First-principles data

1. AuAg4 in I4/m: DFT-r2SCAN cell volume per atom 17.3 A^3/atom
2. AuBi in Cmcm: DFT-PBEsol cell volume per atom 25.4 A^3/atom
3. Sr2ZrTiN4 in P4mm: DFT-PBEsol cell volume per atom 15.4 A^3/atom
4. ordered Ga0.5Al0.5N in R3m: TM cell volume per atom 10.9 A^3/atom
5. WSTe in R3m, at 1.5 GPa: MACE-MPA-0+D3(BJ) (machine-learned potential) cell volume per atom 20.7 A^3/atom
6. LaCaAuAg in F-43m: r²SCAN+SOC cell volume per atom 25.5 A^3/atom
7. InGa3P3Sb in P3m1, -1.6% biaxial strain in the (11-20) plane: HSEsol+SOC cell volume per atom 22.6 A^3/atom
8. Co3Ag2Cu3 in P3m1: r²SCAN+rVV10 cell volume per atom 12.7 A^3/atom
9. Mg5SSe4 in I4/mmm, -0.75% biaxial strain in the (001) plane: DFT-r2SCAN cell volume per atom 19.7 A^3/atom
10. B2 ScAl in Pm-3m: r²SCAN+rVV10 cell volume per atom 19.1 A^3/atom
11. PNO2F6 in C2/m, at 3 GPa: SevenNet-l3i5+D3(BJ) (machine-learned potential) cell volume per atom 11.0 A^3/atom
12. Ba2AgAu4As3 in P-4m2: DFT-HSE06 cell volume per atom 23.3 A^3/atom